First-principles data

Crystal & Theory & Remark & Result \\
\hline
the (-111) twin boundary in monoclinic HfO2 & r²SCAN & not checked against measurements & W_sep (work of separation) 1.58 J m-2 \\
the gas-phase dissociative electron attachment e⁻ + OsOF4 → OsOF3⁻ + F & ωB97M-V//ωB97X-D3(BJ) & not checked against measurements & thermochemical threshold E_th(0 K) 0.13 eV \\